{"compound": "the reaction Co(CH3)Cl* + H* → CoCl* + CH4* on Al/Co-terminated CoAl(110)", "method": "RPBE//rev-vdW-DF2", "remark": "this method puts whole depositions too far uphill; the program warned about an electronic state", "ΔE_r (each adsorbed species calculated separately) [eV]": -0.81}
{"compound": "Al(C₂H₅)₂Br* → Al(C₂H₅)Br* + C₂H₅* on Al-terminated Al₃Ta(110)", "method": "rev-vdW-DF2", "remark": "this method puts whole depositions too far uphill", "ΔE_r (each adsorbed species calculated separately) [eV]": 0.23}
{"compound": "amorphous SiO2 with 4.1 OH per nm²", "system": "reaction O-H* + Hf(OtBu)4 → O-Hf(OtBu)3* + tBuOH (Hf(OtBu)4 = tetrakis(tert-butoxo)hafnium) at a full inhibitor layer of acetic acid (bound by AcOH + OH* → C2H3O2* + H2O; 3.4 per nm²), 1.45 nm² cell", "method": "ωB97M-V//r²SCAN+rVV10", "remark": "not checked against measurements; one patch of a glass that a learned potential made; the separated products may be too high; the slab has a lower form", "overall reaction energy, separated reactants to separated products [eV]": -0.84}
{"compound": "CH₂CHCH(ads) → CHCHCH(ads) + H(ads) on the Rh(211) surface", "method": "rev-vdW-DF2", "remark": "not checked against measurements", "ΔE_r (each adsorbed species calculated separately) [eV]": -0.28}
{"compound": "Si₂H₆(ads) → SiH₃SiH₂(ads) + H(ads) on Ni-terminated δ-Ni₂Si(100) (axes b < a < c)", "method": "rev-vdW-DF2", "remark": "not checked against measurements; a bond is so stretched that an adsorbate may be little more than its pieces", "ΔE_r (each adsorbed species calculated separately) [eV]": -0.13}
{"compound": "bare W(110) surface", "system": "reaction [S]* + AlCl3 → Cl* + [S]AlCl2* at a full inhibitor layer of butanethiol (bound by BuSH → C4H9* + S* + ½ H2; 2.7 per nm²), slab cell with a surface area of 1.48 nm²", "method": "optB88-vdW//r²SCAN+rVV10", "remark": "not checked against measurements", "ΔE_r for forming the adsorbed products from the non-interacting reactants [eV]": -0.88, "overall reaction energy, separated reactants to separated products [eV]": 3.65}
{"compound": "reaction N2* → 2 N* on Si/Ti-terminated C54-TiSi2(131) (axes a < b < c)", "method": "rev-vdW-DF2", "remark": "not checked against measurements", "ΔE_r (each adsorbed species calculated separately) [eV]": -2.43}
{"compound": "OH-covered a-InGaZnO₄ with 6.9 OH nm⁻²", "system": "reaction O-H* + O-ZnEt* → (O)2Zn* + C2H6 (later ligand exchange; following O-H* + ZnEt2 → O-ZnEt* + C2H6; the grafted Zn is bonded to two O of the surface), lateral cell area of 1.16 nm²", "method": "rev-vdW-DF2//r²SCAN+rVV10", "remark": "not checked against measurements; one patch of a glass that a learned potential made", "best-site reaction energy, products separated [eV]": 0.97}
{"compound": "(110) MgF₂", "system": "ligand transfer F* + HCl → Cl* + HF, which hands Cl to a top Mg atom (originally bonded to 5 F), A = 1.58 nm² per surface cell", "method": "HSE06-D3(BJ)//r²SCAN+rVV10", "remark": "not checked against measurements; the ligand ends on another atom", "overall reaction energy, separated reactants to separated products [eV]": 0.22}
{"compound": "elementary step CCHCO* → CHC* + CO* over Ir(111) in the presence of 4.8 preadsorbed CH₃C species per nm²", "system": "lateral cell area: 1.03 nm²", "method": "optB88-vdW//rev-vdW-DF2", "remark": "not checked against measurements", "ΔE_r (each adsorbed species calculated separately) [eV]": -0.02}
{"compound": "the reaction Rh(CH2CHCH2)(CO)2* → Rh(CH2CHCH)(CO)2* + H* on Si-terminated MnP-type RhSi(011) (axes b < a < c)", "method": "optB88-vdW//rev-vdW-DF2", "remark": "this method puts whole depositions too far uphill", "ΔE_r (each adsorbed species calculated separately) [eV]": -0.02}
{"compound": "BCl₂(ads) → BCl(ads) + Cl(ads) on the Ni(111) surface", "method": "r²SCAN+rVV10//rev-vdW-DF2", "remark": "not checked against measurements", "ΔE_r (each adsorbed species calculated separately) [eV]": -1.01}
{"compound": "reaction MoF5* + SiH3* → MoF4* + SiH3F* on Si-terminated hexagonal MoSi2(10-11)", "method": "r²SCAN+rVV10//rev-vdW-DF2", "remark": "this method puts whole depositions too far uphill; the surface itself rearranges", "ΔE_r (each adsorbed species calculated separately) [eV]": 0.49}
{"compound": "reaction Ru(CH3)Cp(CO)2* + H* → RuCp(CO)2* + CH4* on Ru(0001)", "method": "rev-vdW-DF2", "remark": "this method puts whole depositions too far uphill", "ΔE_r (each adsorbed species calculated separately) [eV]": -0.73}
{"compound": "SiF₂(ads) → SiF(ads) + F(ads) on the Mo(110) surface", "method": "optB88-vdW//rev-vdW-DF2", "remark": "not checked against measurements", "ΔE_r (each adsorbed species calculated separately) [eV]": -0.45}
{"compound": "bare Pt(111)", "system": "reaction BuPO3H2 → O2P(OH)Bu* + H* (by O-H scission; BuPO3H2 = butylphosphonic acid), 1.07 nm² cell", "method": "rev-vdW-DF2//r²SCAN+rVV10", "remark": "not checked against measurements; its electronic state is in doubt", "ΔE_r for forming the adsorbed products from the non-interacting reactants [eV]": -1.05}